DFT results

Formula, Space group, System, Method, Remark, Result
cubic BaFeO3, "Pm-3m, #221", "Al(Fe), site fraction 1/7", r²SCAN, "doubtful: the cells may differ in a second way, such as a distortion that only some of them made, so their differences needn't come from the stated change", substitution energy -3.22 eV
rhombohedral indium oxide, -, "Li(In), 3.57% Li-doped", vdW-DF-cx, -, net spin moment of the cell 2 μB; largest spin moment on one atom 0.183 μB
Pt4Sc5Sn, "P4/mmm, #123", -, GGA-PBEsol, -, volume 18.3 Å³ per atom
AuRh3Y4, "P4/mmm, #123", -, r²SCAN, -, density of states within about 0.4 eV of the Fermi level 0.527 states/eV per atom
CdCu2GeTe4, "I-42m, #121", -, HSE12s, -, calculated gap between filled and empty levels 0.741 eV
MnO5Se2, "C2/c, #15", "neutral Vac(Mn), 32-atom simulation cell, with respect to the elemental phases", optPBE-vdW, doubtful: it includes the strain energy of another functional's geometry, defect formation energy 2.56 eV
La2PTe, R-3m, "neutral P vacancy, 28-atom cell, from the pure elements", HSE, doubtful: it includes the strain energy of another functional's geometry, defect formation energy 4.29 eV
(110) Pt5Zn4Zr surface, "P4/mmm, #123", film thickness 8.2 Å, HSE, -, calculated band gap 0.00 eV
GeS2Se2Sn, "P3m1, #156", -, HSE12s, -, calculated widest gap near the Fermi level 0.710 eV; calculated gap between filled and empty levels 0.710 eV
Cs2In2As2O, C2/m, -, DFT-LDA, -, mean electron mass 0.14 electron masses
CuSSbTe, "C2/m, #12", -, rev-vdW-DF2, -, volume 24.5 Å³ per atom
(11-20) In2N2Sr surface, "P6_3/mmc, #194", film thickness 7.0 Å, HSE, -, electron affinity 2.59 eV
copper(I) dicyanamide, "Cmcm, #63", "Sn(Cu), site fraction 1/6", HSE06+D3(BJ), -, calculated gap between filled and empty levels 0.000 eV
Mg6O8Sn, "Fm-3m, #225", "S(O) (6-fold site), 12.5% S-doped", HSE, -, lattice constant a 8.863 Å; mean distance from the doped site to its 6 nearest neighbours 2.321 Å; change in volume per atom 12.06 %
(11-20) AuFePt2 surface, "R-3m, #166", film thickness 4.1 Å, GGA-PBEsol, -, net moment 1.01 μB per atom
(110) CuScY surface, "I4mm, #107", film thickness 9.4 Å, r²SCAN, -, mean distance to the nearest neighbour 2.689 Å; distance between the film's outermost nuclei 7.286 Å; shortest distance between two atoms 2.578 Å
Cd2Zn2Se3Te, C2, "Bi substituting for Te, 1 in 4", HSE, doubtful, calculated widest gap near the Fermi level 0.614 eV; net spin moment of the cell 1 μB
AgB4Ni7, "Amm2, #38", two solute atoms far from each other, HSE, -, density of states within about 0.4 eV of the Fermi level 0.337 states/eV per atom
(11-20) AgCu2Pt surface, "R-3m, #166", film thickness 6.8 Å, BEEF-vdW, -, work function 4.67 eV
AsO12P2Y3, "C222, #21", -, SCAN, -, calculated band gap 4.83 eV
(110) Au4Cu5Ni surface, "P4/mmm, #123", film thickness 6.2 Å, r²SCAN+rVV10, -, calculated band gap 0.00 eV
BiGaPt2Zr2, "I-42d, #122", -, PET-OMAD-S (machine-learned potential), -, volume 20.9 Å³ per atom
GaIr2Ti, "P4/mmm, #123", "Sc(Ti), site fraction 1/8", r²SCAN, -, substitution energy -0.60 eV
Ga2Ni2Sr, "Cmme, #67", "Co(Ni) (5-fold site), site fraction 1/12", r²SCAN+rVV10, -, substitution energy 0.85 eV